## gaseous Ga(NMe2)2, name: bis(dimethylamido)gallium
ωB97M-V//ωB97X-D3(BJ) results
Ga 4s component of the MO emptied upon vertical ionization: 29 %
N 2p component of the MO emptied upon vertical ionization: 27 %
Ga 4p component of the MO emptied upon vertical ionization: 26 %
H 1s component of the MO emptied upon vertical ionization: 5 %

## unfunctionalized GaN(10-10), ordered monolayer of the thiol C7H8S (R-SH → RS* + H*, R = benzyl, H* on a surface anion), areal density 2.43 nm⁻², 2-molecule supercell
BEEF-vdW on rev-vdW-DF2 geometries results
remark: not checked against measurements
ΔE_rxn per molecule (vs uncoated surface + gas, negative if favourable): -2.77 eV

## amorphous oxide with a metal composition of In:Ga:Zn = 4:1:1, O atom (neighbours Ga at 1.82 Å (which has 4 O), In at 2.08 Å (5 O), In at 2.11 Å (4 O); 2.57 Å from the defect) at an O vacancy (charge 0; the missing O was bonded to 2 In and 1 Ga; nearest metals In at 1.3 Å, In at 1.9 Å, Ga at 2.6 Å, Zn at 3.1 Å and In at 3.9 Å)
LAK ΔSCF on r2SCAN geometries results
remark: not checked against measurements; a learned potential made the glass
O 1s core-level shift (CLS) from the mean O binding energy in the pristine film: -0.06 eV

## amorphous oxide with a metal composition of In:Ga:Zn = 3:2:1, O atom (bonded to 4 In at 2.13 to 2.30 Å), defect-free, melt-quenched sample 3
LAK on r2SCAN geometries results
remark: such values missed their lab check; a learned potential made the glass
electric quadrupole coupling constant C_Q of the O-17 nucleus: -1.51 MHz

## oxygen vacancy near the a-La2O3/a-HfO2 interface, 4.5 Å into the amorphous La2O3 from interface 2, site bonded to 4 La, E_F at the VBM of amorphous La2O3, vs. O2 molecules
HSE06 hybrid DFT results
remark: one site in one model; not checked against measurements
formation energy of the +1 charge state: 2.50 eV
formation energy of the 0 charge state: 6.54 eV

## diamond cubic Si in #227, complex formed by a substitutional zinc dopant and a substitutional zinc dopant, net spin moment: 2 μB for charge 0, 1 μB for charge -1
HISS results
remark: the spin is unsure; this method missed its lab check
transition level ε(0/-) measured from the VBM: 0.38 eV
transition level ε(0/-) measured down from the CBM: 1.04 eV

## gaseous CoCp(CO)(SMe2), name: carbonyl(cyclopentadienyl)(dimethyl sulfide)cobalt
B2GP-PLYP-D3(BJ)//ωB97X-D3(BJ) results
remark: not checked against measurements; the double hybrid and the other functionals disagree; a ground state's spin is unsure
adiabatic ionization potential: 6.86 eV
AEA (anion consists of loosely bound fragments): -0.94 eV

## InAl3P4 in P-43m, Ni on Al's site, an ordered alloy, in the growth that favours it most, with chemical potentials relative to the elements of -0.66 eV for Ni and -1.19 eV for Al
r2SCAN with HSE06 band edges results
remark: not checked against measurements
defect formation energy ΔH_D,q (q = +2, E_F = E_V): 1.57 eV
defect formation energy ΔH_D,q (q = +1, E_F = E_V): 1.67 eV
defect formation energy ΔH_D,q (q = 0, E_F = E_V): 1.92 eV
defect formation energy ΔH_D,q (q = -1, E_F = E_V): 2.92 eV
defect formation energy ΔH_D,q (q = -2, E_F = E_V): 4.99 eV
defect formation energy with E_F halfway between the VBM and CBM: 1.71 eV

## gas-phase chlorination of the Pt precursor MeCpPtMe3 by TiCl4 to MeCpPtMe2Cl, with Ti(CH3)Cl3 as coproduct
ωB97M-V//ωB97X-D3(BJ) results
remark: not checked against measurements
singlet TS enthalpy relative to isolated reactants (T = 298 K): 152.4 kJ/mol

## ZnF2(110) slab with one more ZnF2 unit, reaction Zn* + 2 F* + 2 H(Me2amd)(g) → Zn(Me2amd)2(g) + 2 HF(g) (Me2amd = N,N'-dimethylacetamidinate) at the added Zn atom (originally bonded to 5 F), 1.65 nm² slab cell
HSE06-D3(BJ)//r2SCAN+rVV10 results
remark: r2SCAN+rVV10 missed its lab check on which materials etch
net reaction energy per atom removed: 2.02 eV

## bare (111)-oriented Ir, band of the rock of CH3 bonded to C (mixed with the wag of CH2 bonded to C and Zn; the 2nd highest in wavenumber of 3 such; one mode per cell) at the reacting site before the step ZnEt* → Zn* + Et* (earlier: ZnEt2 dissociates at its bond to Et), 1.0 nm² per periodic cell
DFT (PBEsol) results
remark: such values missed their lab check in r2SCAN+rVV10
harmonic frequency: 1094 1/cm

## the gas-phase dissociative electron attachment e⁻ + TeH(NHtBu) → Te(NHtBu) + H⁻
CCSD(T)//ωB97X-D3(BJ) results
remark: not checked against measurements
thermodynamic threshold energy at 0 K: 1.84 eV

## amorphous indium-zinc oxide (2:1 In:Zn), Zn atom (bonded to 4 O; 3.70 Å from the defect) at an O vacancy holding one H (charge -1; as H on metal; the missing O was bonded to 4 In; nearest metals In at 1.7 Å, In at 2.4 Å, In at 2.5 Å, In at 2.5 Å and Zn at 2.8 Å)
LAK on r2SCAN geometries results
remark: such values missed their lab check; a learned potential made the glass; it may ionize in a larger cell; metals trap two of the electrons, and in HSE06 such forms are almost never as stable as charge +1; includes a lasting rearrangement of the glass
⁶⁷Zn NMR quadrupolar coupling parameter C_Q: -14.3 MHz

## Ti in P63/mmc, (1 1 -2 11) surface, unreconstructed, vicinal to (0001)
LDA on rescaled PBEsol geometries results
remark: not checked against measurements
WF: 4.02 eV

## Ru in #194, shear plane (11-22), shear direction [-1-123], remaining stresses zero
r2SCAN meta-GGA results
ΔV/V_0 at shear strain γ = 1.4%: 0.0 %
ΔV/V_0 at shear strain γ = 3.5%: 0.0 %
ΔV/V_0 at shear strain γ = 7%: 0.2 %

## zinc blende SiGe, interstitial cobalt atom, an ordered alloy, charge 0, spin 3/2, about Td symmetry, nucleus: Si with 4 Ge at 2.40 Å, 4.61 Å from the atom with the most spin, mean of 12 alike
HSE06 hybrid DFT results
remark: the isotropic part lacks core polarization
²⁹Si HFC A_xx (principal value of smallest magnitude): -2.44 MHz
²⁹Si A-tensor principal component of second-largest magnitude: -2.85 MHz
²⁹Si principal hyperfine coupling constant of largest magnitude: -4.16 MHz

## amorphous In-Ga-Zn oxide (In:Ga:Zn = 5:1:6), In atom (neighbours O at 2.00, 2.06, 2.08 and 2.09 Å; nearest metal Zn at 3.03 Å; 2.82 Å from the defect) at an O vacancy with one H 3.5 Å away (charge 0; as H on metal; the missing O was bonded to 3 In; the metals nearest to the vacant site are In at 2.0 Å, In at 2.3 Å, In at 2.5 Å, In at 2.8 Å and Zn at 3.4 Å)
LAK on r2SCAN geometries results
remark: a learned potential made the glass; it may ionize in a larger cell; this form is never the stable one in HSE06
s-orbital spin population in the atom's PAW sphere: 0.001 electrons
p-orbital spin population in the atom's PAW sphere: 0.000 electrons
net spin of d character in the atom's projector augmented-wave sphere: 0.002 electrons

## m-HfO2, interstitial iridium atom, charge +2, spin 1/2, about Ci symmetry, nucleus: O with 4 Hf at 2.19 to 2.28 Å, 2.64 Å from the atom with the most spin, mean of 2 alike
r2SCAN on HSE06 geometries results
atomic spin population (Voronoi partitioning): 0.094 electrons

## Si dangling bond with three Si back-bonds in the near-interface region of Si(001) covered by SiO2, model 3, 0.8 Å into the Si from interface 2, total charge 0, reaction: Si• + HF → Si-F + H
HSE06 + transition-state theory with a kT/h prefactor results
remark: one path at one site in one model; the released atom ends up bonded, not free; the products have a lower arrangement; not checked against measurements
log10 of the backward rate constant in s⁻¹, including ZPE correction, at 125 °C: -3.4
log10 of the backward rate constant in s⁻¹, including ZPE correction, at 400 °C: 3.5

## (La, Na) co-doped SrHfO3 perovskite (1 La and 1 Na on Sr sites per 8 f.u.), minimum-energy configuration among those sampled, fully optimized, Pm symmetry, a ≤ b ≤ c in pseudocubic notation, monodomain, clamped-cell response at 0 K
DFT-LDA results
remark: not checked against measurements
effective dielectric constant along the b axis over a ±1 MV/cm field range: 28.3
ΔP_b at 1 MV/cm (stiffer polarity): 2.41 μC cm⁻²
energy-storage density W at E = 1 MV/cm (E ∥ b, stiffer polarity): 1.20 J/cm³
induced polarisation along the b axis at 1 MV/cm (softer polarity): 2.43 μC cm⁻²
ESD at 1 MV/cm along b (softer bias polarity): 1.21 J/cm³

## amorphous In-Ga-Zn oxide (In:Ga:Zn = 2:1:3), O atom (bonded to 3 In and 1 Zn at 2.05 to 2.29 Å), defect-free, quenched sample 6
LAK on r2SCAN geometries results
remark: such values missed their lab check; a learned potential made the glass
electric quadrupole coupling constant C_Q of the O-17 nucleus: -1.81 MHz

## 4H-SiC, complex formed by a scandium-on-silicon substitution and a carbon-on-silicon antisite defect, minimum-energy configuration at every charge state
DD-r2SCAN results
remark: its two charges lie on unlike sites or axes; not checked against measurements
transition level ε(+/0) measured from the VBM: 0.13 eV
∂(ε(+1/0) − E_VBM)/∂P: 29 meV/GPa
linear pressure coefficient of E_CBM − ε(+1/0): -26 meV/GPa

## Si2H6* → SiH3SiH2* + H* over RuSi(110) in the CsCl structure type, Ru/Si-terminated, carrying 6.2 CO/nm², slab cell with a surface area of 0.97 nm²
rev-vdW-DF2 results
remark: this method missed its lab check on clean surfaces' barriers; an adsorbate has partly split; an adsorbed state may be short-lived; it may split as it lands; the saddle has no imaginary mode on a rigid slab
E_TS − E_IS, with the adsorbed reactant as initial state: 0.19 eV

## Ge-Ge bond cleavage by F⁻ in the germanium cluster model Ge(GeH3)(OH)F-GeH3 in water, 3 added explicit waters, c(etchant) = 1 mol/L, along the associative path
PBE0-D3(BJ)/SMD//B3LYP-D4 results
remark: this method missed its lab check
ΔG_PC relative to isolated reactants (T = 25 °C): 19.9 kJ/mol

## wurtzite AlN in P63mc, Si on Al's site next to Zn on Al's site, in its lowest form at each charge
HSE06 hybrid DFT results
remark: not checked against measurements
relaxation volume ΔV_rel of the +1 charge state, Fermi energy at the valence band edge: 0.5 Å^3
Ω_rel for q = +1 with E_F at the conduction-band minimum: 7.5 Å^3
strain derivative of the defect formation energy, dE_f/dε, for biaxial tension in the (001) plane, q = +1, E_F at the VBM: 45 meV/%
minimum ∂E_form/∂ε over orientations, uniaxial tension along [100] with lateral relaxation, charge state +1, Fermi level at E_v: 10 meV/%
formation energy change per unit tensile strain under [100] uniaxial stress, highest value over orientations, q = +1, E_F at the valence band maximum: 20 meV/%

## HfZrO4 in #2, tungsten-on-zirconium substitution, ordered phase of the alloy
r2SCAN with HSE06 band edges results
remark: spin-orbit coupling matters here, and is left out; less sure for a partly filled d or f shell; a charge may not be stable; an unsure finite-size correction; the carriers may be the host's own; the host's gap may be too narrow
transition level ε(3-/4-) measured from the VBM: 5.26 eV
transition level ε(3-/4-) measured down from the CBM: 0.12 eV

## RhSi in #62, vacancy-mediated hafnium diffusion, Rh-substitutional, in a pair with V_Rh, axes chosen so that c > a > b
RPBE on r2SCAN geometries results
remark: the same calculation in r2SCAN missed its lab check; may not be converged with the cell's size; an upper bound
activation energy of diffusion at a fixed vacancy concentration: 2.25 eV

## gaseous BCl(OH), name: chloro(hydroxo)boron
binary-encounter-Bethe (BEB) theory on G0W0 levels//ωB97X-D3(BJ) results
remark: this method missed its lab check
maximum of the total ionization cross section σ_ion(E) for electron collisions: 7.09 Å²

## zinc blende GaAs, complex formed by a vacancy on the gallium sublattice and an oxygen-on-arsenic substitution, charge 0, C3v symmetry, local vibrational mode: the only one, 2-fold degenerate
RPBE at r2SCAN's lattice results
remark: another spin is lower in r2SCAN
harmonic mode frequency ω (64-site supercell, Brillouin zone sampled at one point): 401 1/cm

## lone hafnium adatom on suspended monolayer graphene with a subnanometre one-ring pore (six C atoms removed) whose 6 edge atoms are each capped by one fluorine atom
r2SCAN+rVV10 results
remark: this method missed its lab check; a lower state that displaces an atom of the sheet isn't counted
binding energy at the most stable site, relative to the free atom (positive = bound): 2.17 eV
ΔE at the most stable site vs. bulk Hf: 4.52 eV
energy change from an adatom on the pristine sheet to the most stable site: -0.53 eV

## molybdenum (100) (clean starting surface, added sulfur coverage 5.1 nm⁻²), recoil ejection of Mo from the surface, surface-normal outward recoil, E_r = 7.681 eV, Mo with 9 Mo-Mo / 2 Mo-S bonds to the surface, 1.06 Å below the topmost atom, lateral cell 0.79 nm², 0 K, one trajectory
r2SCAN molecular dynamics results
elevation of Mo relative to its starting height at an elapsed time of 149.39 fs: 3.53 angstrom
elevation of Mo relative to its starting height at an elapsed time of 196.1 fs: 4.03 angstrom
elevation of Mo relative to its starting height at an elapsed time of 251.31 fs: 4.52 angstrom

## GaP (F-43m) with 6.25% of the P atoms replaced by S (1.5×10²¹ cm⁻³), periodic charge-neutral doping, pristine r2SCAN lattice constants, SOC not included
TASK on r2SCAN geometries results
remark: the same calculation in HSE06 missed its lab check
calculated band gap change of the undoped host at the same electron concentration in a jellium background: -0.051 eV